Calculated properties

Calculations on the (100) orthorhombic perovskite sodium nickel fluoride surface (outermost layer 2 F, subsurface Na) with r2SCAN+U yield a magnetic moment within the atomic spheres of the uppermost Ni atoms of 1.69 μB.